Calculated properties

At the the study of adsorption in HSE06+D4 (starting from r2SCAN's structures) level, the (10-2) surface of CaFeF5 (P21/c) shows a CO adsorption energy (HSE06+D4) of -0.46 eV.
At the the study of adsorption in HSE06+D4 (starting from r2SCAN+rVV10's structures) level, the (100) surface of Cs2InCl5 (P4/mmm) shows a CO adsorption energy (HSE06+D4) of -0.20 eV.
According to the study of adsorption in HSE06+D4 (starting from r2SCAN's structures), Sc3RhO6 (111) (Ia-3, no. 206) has a CO adsorption energy (HSE06+D4) of -1.89 eV, a H2O adsorption energy (HSE06+D4) of -1.36 eV and a HSE06-D4 relative adsorption energy ΔΔE_ads(CO − H2O) of -0.53 eV.
According to the study of adsorption in HSE06+D4 (starting from r2SCAN's structures), the (111) surface of Ba5Rh14B10 (Fmmm) has a CO adsorption energy (HSE06+D4) of -2.96 eV.